crystal	symmetry	case	theory	mean atomic volume [A^3/atom]
PbBa2GeF12	C2/m	-1.5% uniaxial strain along [010]	PW91	15.5